Computed values

We ran HISS on an N DB with three Ga back bonds near the Si3N4/GaN interfaces on the polar faces (0.8 Å into the GaN from interface 2, the N face, (000-1), of GaN against Si3N4, total charge 0, reaction: N• + H2 → N-H + H) (remark: one path at one site in one model; the released atom ends up bonded, not free; not checked against measurements) and found that its transition-state energy relative to the isolated neutral dangling bond and gas-phase H2 is 0.45 eV and its ΔE of reaction, isolated reactants to isolated products is -0.36 eV.

When the F⁻ + MoF4(NCO)⁺ ion-pair channel of gas-phase MoF5(NCO) under electron impact is calculated with B2GP-PLYP-D3(BJ)//ωB97X-D3(BJ) (remark: not checked against measurements), the 0 K thermochemical threshold energy is 9.51 eV.

When AlH2(CH3)(ads) on Al-terminated CuAl2(001), θ phase is calculated with optB88-vdW//rev-vdW-DF2 (remark: the same calculation in rev-vdW-DF2 missed its lab check on binding energies), the ΔG_ads (harmonic approximation, 200 °C, 10 Pa) is -0.57 eV, the ΔG_ads (harmonic approximation, 300 °C, 10 Pa) is -0.31 eV and the ΔG_ads (harmonic approximation, 400 °C, 10 Pa) is -0.05 eV.

We ran harmonic transition-state theory on rev-vdW-DF2 on cyclo[CH(SiH)CHCHCHCH]* → Cp* + SiH* on Ni-terminated δ-Ni2Si(100) (* = adsorbed, axes b < a < c) (remark: this method missed its lab check on barriers) and found that its base-10 logarithm of the forward reaction rate constant in s⁻¹ at 200 °C is 7.1, its base-10 logarithm of the forward reaction rate constant in s⁻¹ at 300 °C is 8.3, its base-10 logarithm of the forward reaction rate constant in s⁻¹ at 400 °C is 9.2 and its log10 of the reverse reaction rate per site in s⁻¹ at unit coverages and 300 °C is 8.3.